First-principles data

When CsEuBr$_{3}$(100) [Pnma, #62] (outermost layer 2 Br, subsurface Cs) is calculated with r²SCAN+rVV10, the directionally averaged tensile surface stress is 0.1 N/m.

We ran r²SCAN with HSE06 band edges on As$_{\mathrm{Se}}$ in CdGa$_{4}$As$_{4}$Se [R3m, #160] and found that its (-/0) level relative to the valence band maximum is 0.04 eV and its (-/0) level's depth below the conduction band minimum is 1.07 eV.